Calculated properties

crystal; system; theory; remark; change in enthalpy on reaction, ΔH, at 298 K [eV]
reaction Rh(CH2CHCH2)(CO)2(g) + 7/2 H2(g) → Rh(s) + 2 CO(g) + 3 CH4(g); -; ωB97M-V with measured sublimation enthalpies; this method missed its lab check; -3.10
reaction 1/2 [ScI3]2(g) + 4 SiHCl3(g) → ScSi(s) + 3 SiCl3I(g) + 1/2 H2(g) + 3 HCl(g); -; ωB97M(2) with measured sublimation enthalpies and rev-vdW-DF2's formation energy of the solid; the same calculation in ωB97M-V missed its lab check; 3.70
reaction Ti(C6H6)2(g) + 3 AlH3(N(CH3)3)(g) → Al3Ti(s) + C6H6(g) + 3 N(CH3)3(g) + CH3CH2CH3(g) + 5/4 C2H4(g) + 1/2 CH4(g); -; CCSD(T) with measured sublimation enthalpies and rev-vdW-DF2's formation energy of the solid; -; -2.80
reaction Mo(CH2CHCH2)Cp(CO)2(g) + 1/5 NH3(g) → Mo(s) + 13/5 CH2CCH2(g) + 1/5 HCN(g) + 2 CO(g); -; ωB97M-V with measured sublimation enthalpies; this method missed its lab check; 4.11
reaction 1/3 Al(CH3)3(g) + CoCl2(g) → Co(s) + 1/3 AlCl3(g) + CH3Cl(g); -; ωB97M(2) with measured sublimation enthalpies; the same calculation in ωB97M-V missed its lab check; -1.57
the reaction Ni(CH2CHCH2)2(g) + 14/15 Si3H8(g) → NiSi2(s) + 4/5 SiH3CH2CHCH2(g) + 9/5 C2H4(g) + 29/15 H2(g); -; CCSD(T) with measured sublimation enthalpies and rev-vdW-DF2's formation energy of the solid; -; -2.40
reaction Ru(Me-amd)2(CO)2(g) + chd(g) → Ru(s) + cyclo[CH2CH2CH2CH2CHCH](g) + 2 CH3NC(CH3)NCH2(g) + 2 CO(g); Me-amd: N,N'-dimethylacetamidinate, chd: 1,3-cyclohexadiene; CCSD(T) with measured sublimation enthalpies; -; 2.32